DFT results

| crystal | symmetry | method | CBM effective mass [m₀] |
|---|---|---|---|
| GdRhH6 | R-3m | DFT-PBEsol | 2.12 |
| Sr2ZnBiAs | Cmc21 | DFT (r2SCAN) | 0.54 |